DFT results

Crystal & Symmetry & Case & lab value & Method & Remark & Result \\
\hline
BaSrCa$_{4}$F$_{12}$ & C2/m & - & - & PBE & - & ρ$_{calc}$ 3.649 g/cm3; mean nearest-neighbour distance 2.419 Å; lattice parameter along the a axis 7.010 Å; b 12.03 Å; c-axis length 7.019 Å; lattice angle β of the conventional cell 109.5 degrees \\
Ni$_{2}$AlAs & Pmc2$_{1}$ & - & - & PBE & - & cell volume per atom 13.6 Å³ per atom \\
ordered In$_{0.5}$AlGa$_{0.5}$O$_{3}$ & R3 & - & - & PBE & doubtful & hole effective mass (harmonic mean over directions) 2.026 m0 \\
InGaSb2 & Cm & - & - & PBE & - & density of electronic states g(E) within roughly 0.4 eV on either side of the Fermi level 0.412 states/eV per atom \\
rock-salt ZnO & Fm-3m & (001) surface, 10.7 Å film & ZnO (P63mc): electron affinity 4.4 eV (approximate value) & PBE0@PBE & - & electron affinity 3.63 eV \\
ZrTi3Si8 & Cm & - & - & PW91 & - & density of electronic states g(E) within roughly 0.4 eV on either side of the Fermi level 0.278 states/eV per atom \\
Mo2Re & Fmmm & - & - & PET-OMAD-S (machine-learned potential) & - & frequency of the lowest Γ-point optical mode (negative values denote imaginary frequencies) 108.5 1/cm \\
B2 CoFe & Pm-3m & (110) surface, 6.0 Å film & - & PBEsol & - & density of electronic states g(E) within roughly 0.2 eV on either side of the Fermi level 0.790 states/eV per atom; near-E$_{F}$ spin polarization -49.05 %; maximum site-projected spin moment 2.835 μB \\
Ti$_{2}$CN (10$\bar{1}$0) & R$\bar{3}$m & 3.5-Å-thick slab & - & PBEsol & - & calculated energy gap 0.00 eV \\
Cu2CdSiSe4 & I-4 & neutral Se interstitial, 32-atom cell, from the pure elements & - & PBEsol & - & defect formation enthalpy ΔH$_{f}$ 1.88 eV \\
Y2ScIn3N6 & C2 & - & - & PBEsol & - & formation energy per atom -0.88 eV per atom \\
TaSiC$_{2}$ & - & thin (11$\bar{2}$0)-oriented layer, film thickness ~10 Å, plane indexed on the ordered lattice, Hf replacing the outermost Ta atoms & - & PBEsol & - & WF 3.16 eV \\
SrSi$_{2}$ & P$\bar{3}$m1 & substitutional Sb impurity at the Si site ($\mathrm{Sb_{Si}}$), 1 of 18 replaced & - & r2SCAN & doubtful: it includes the strain energy of another functional's geometry & energy of substitution 0.46 eV \\
ordered Ba$_{0.5}$Sr$_{0.5}$Zr$_{0.5}$Ti$_{0.5}$O$_{3}$ & Pmmm & - & - & PBE & - & formation energy per atom -3.18 eV per atom \\
monoclinic NaOH & - & substitutional F impurity at the O site ($\mathrm{F_{O}}$), 25% F doping, +0.75% biaxial strain in the (010) plane & - & PBEsol & - & lattice parameter along the a axis 3.432 Å; b 3.361 Å; c-axis length 5.697 Å; mean shortest interatomic distance from the doping site 1.557 Å; ΔV$_{atom}$/V$_{atom}$ -0.049 % \\
In$_{3}$GaAl$_{2}$N$_{6}$ & P3m1 & neutral Al antisite on the In site ($\mathrm{Al_{In}}$) (site 3 of 3), 36-atom supercell, referenced to the pure elements & - & PBEsol & - & defect formation enthalpy ΔH$_{f}$ -3.31 eV \\
CuAgCr2Ti2S8 & Imm2 & - & - & r2SCAN & - & maximum site-projected spin moment 2.999 μB; ΔE$_{mix}$ vs. Imma CuCrTiS$_{4}$ and Imma AgCrTiS$_{4}$ 7.617 meV atom⁻¹ \\
ordered Hf$_{0.5}$Ti$_{0.5}$SnS$_{2.5}$Se$_{1.5}$ & Pm & - & - & r2SCAN+D3(BJ) & - & ρ$_{calc}$ 5.108 g/cm3; mean nearest-neighbour distance 2.537 Å; lattice parameter along the a axis 6.415 Å; b 3.637 Å; c-axis length 12.00 Å; lattice angle β of the conventional cell 91.08 degrees \\
Ag$_{2}$Cr$_{3}$Se$_{5}$STe & P31m & - & - & PBEsol & - & total magnetic moment per atom 0.14 Bohr magnetons per atom \\
PbMgO$_{2}$ (100) & P4/nmm & 6.4-Å-thick slab & - & PBE+D3 & - & ionization potential (IP) 4.64 eV \\
sinoite (Si$_{2}$N$_{2}$O) & - & substitutional B impurity at the Si site ($\mathrm{B_{Si}}$), 1 of 12 replaced & - & PBE & - & lattice parameter along the a axis 8.894 Å; b 5.491 Å; c-axis length 4.861 Å; average bond length at the dopant site (4 nearest neighbors) 1.563 Å; ΔV$_{atom}$/V$_{atom}$ -2.521 % \\
LiAgCl2 & R-3m & (11-20) surface, 7.4 Å film & - & PBE0@PBE & - & calculated energy gap 4.89 eV \\
rock-salt ZrN & Fm-3m & (001) surface, 6.9 Å film & - & PBE & - & mean nearest-neighbour distance 2.228 Å; film thickness measured between the outermost atomic centers 4.747 Å; minimum interatomic distance 2.157 Å \\
ordered Cd$_{0.5}$Hg$_{0.5}$S$_{0.5}$Se$_{0.5}$ & R3m & neutral S antisite on the Se site ($\mathrm{S_{Se}}$), 28-atom supercell, referenced to the pure elements & - & PBE & - & defect formation enthalpy ΔH$_{f}$ 0.08 eV \\